DFT results

Formula; Case; Method; Remark; Oxygen-17 quadrupolar coupling C_Q [MHz]
non-crystalline Ga2O3; "O atom (bonded to 3 Ga; 3.43 Å from the defect) at an O vacancy (charge +2; the missing O was bonded to 3 Ga; nearest metals Ga at 1.9 Å, Ga at 1.9 Å, Ga at 2.0 Å, Ga at 3.1 Å and Ga at 3.2 Å)"; HSE06 on r2SCAN geometries; "such values missed their lab check; a learned potential made the glass"; 4.44
non-crystalline In-Ga oxide of metal composition In:Ga = 3:1; "O atom (bonded to 2 In and 2 Ga; to 1 In and 2 Ga without the defect; 2.97 Å from the defect) at an O vacancy (charge 0; the missing O was bonded to 3 In and 1 Ga; nearest metals Ga at 1.6 Å, In at 2.0 Å, In at 2.3 Å, In at 2.7 Å and Ga at 3.4 Å)"; LAK on r2SCAN geometries; "such values missed their lab check; a learned potential made the glass; it may ionize in a larger cell"; 4.38
amorphous In-Ga-Zn-O (In:Ga:Zn = 4:2:3); "O atom (bonded to 2 In and 1 Zn; 3.17 Å from the defect) at an O vacancy (charge 0; the missing O was bonded to 1 In, 1 Ga and 2 Zn; nearest metals Ga at 1.5 Å, Zn at 1.7 Å, Zn at 2.1 Å, In at 2.4 Å and Zn at 3.4 Å)"; HSE06 on r2SCAN geometries; "such values missed their lab check; a learned potential made the glass"; 4.68
amorphous In-Ga-Zn-O (In:Ga:Zn = 3:1:1); "O atom (bonded to 2 In and 2 Ga; to 2 In and 1 Ga without the defect; 2.86 Å from the defect) at interstitial H (charge -1; as H on metal; nearest metals Zn at 1.6 Å, In at 1.9 Å, In at 3.0 Å, In at 3.4 Å and In at 3.5 Å)"; LAK on r2SCAN geometries; "such values missed their lab check; a learned potential made the glass; usually not the lowest form at this charge"; 3.01
amorphous In2O3; "O atom (bonded to 4 In; 3.99 Å from the defect) at interstitial H (charge -1; as a hydroxyl; nearest metals In at 2.6 Å, In at 2.7 Å, In at 2.8 Å, In at 2.8 Å and In at 2.9 Å)"; HSE06 on r2SCAN geometries; "such values missed their lab check; a learned potential made the glass; metals trap two of the electrons, and in HSE06 such forms are almost never as stable as charge +1; includes a lasting rearrangement of the glass"; -1.69
non-crystalline Ga-Zn oxide of metal composition Ga:Zn = 2:1; "O atom (bonded to 2 Ga and 1 Zn; 2.58 Å from the defect) at an O vacancy with one H 2.8 Å away (charge -1; as H on metal; the missing O was bonded to 2 Ga and 1 Zn; the metals nearest to the vacant site are Ga at 1.5 Å, Ga at 1.5 Å, Zn at 2.6 Å, Ga at 3.5 Å and Zn at 3.5 Å)"; HSE06 on r2SCAN geometries; "such values missed their lab check; a learned potential made the glass; metals trap two of the electrons"; 5.78
a-InGaZnO4 (cooling rate 270 K/ps); "O atom (bonded to 2 In and 2 Zn; 3.61 Å from the defect) at an O vacancy with one H 4.0 Å away (charge +1; as H on metal; the missing O was bonded to 1 In and 2 Zn; the metals nearest to the vacant site are Zn at 1.8 Å, In at 2.2 Å, Zn at 2.3 Å, In at 2.8 Å and Ga at 3.1 Å)"; HSE06 on r2SCAN geometries; "such values missed their lab check; a learned potential made the glass; includes a lasting rearrangement of the glass; the sign means little, as η is near 1"; 4.28
non-crystalline In-Ga oxide of metal composition In:Ga = 1:5; O atom (bonded to 2 In and 1 Ga at 1.90 to 2.21 Å), no defects, quench #5; r2SCAN with semicore states; "such values missed their lab check; a learned potential made the glass; the sign means little, as η is near 1"; 5.31